We ran r²SCAN on Ca₄SbBr₅ in I4₁/amd and found that its r2SCAN-calculated ε_inf is 3.98.

When BeAl₂GeN₄ in I4̄2m is calculated with r²SCAN, the r2SCAN-calculated ε_inf is 4.57.

When MgAl₂SiN₄ in Cmc2₁ is calculated with r²SCAN, the r2SCAN-calculated ε_inf is 4.17.

We ran r²SCAN on CaPb₄Te₅ in C2/m and found that its r2SCAN-calculated ε_inf is 16.34.

We ran r²SCAN on LiGaGeSe4 in I-4 and found that its r2SCAN-calculated ε_inf is 6.30.

When LiAuGe₂Cl₆ in Pa3̄ is calculated with r²SCAN, the r2SCAN-calculated ε_inf is 3.45.

When InGaSe₃ in R3m is calculated with r²SCAN, the r2SCAN-calculated ε_inf is 7.86.

We ran r²SCAN on InZrI₃ in P3̄1m and found that its r2SCAN-calculated ε_inf is 6.60.